Simulation summary

When RbBa2US5 [#71] is calculated with r2SCAN+rVV10, the m_e* is 4.60 mₑ.

We ran r2SCAN+rVV10 on CsDyGeBr6 [P312] and found that its m_e* is 1.80 mₑ.

When Ba3MnTi2O9 [#164] is calculated with r2SCAN+U, the m_e* is 1.50 mₑ.

We ran r2SCAN+rVV10 on Bi4GeS7 [#164] and found that its m_e* is 0.27 mₑ.